Formula	Symmetry	Theory	Bulk modulus B [GPa]
cubic perovskite HgCsF$_{3}$	Pm$\bar{3}$m, No. 221	PET-MAD-S 1.6 (machine-learned potential)	58
Y$_{2}$PBr$_{2}$Cl	P4/mmm, No. 123	MACE-MPA-0 (machine-learned potential)	49
CuAu-ordered AlInAs2	P-4m2	PBE+D3	62
CaSn3SeS3	P4/mmm	r²SCAN	57
MnFe2Co	P4mm	MEAM (force field)	178
HfTiCN	P4mm, No. 99	GGA-PBEsol	269
Ga$_{2}$InScO$_{6}$	P$\bar{3}$m1, No. 164	GGA-PBEsol	194
Ta$_{2}$LiNaO$_{6}$	R3, No. 146	SevenNet-0 (machine-learned potential)	70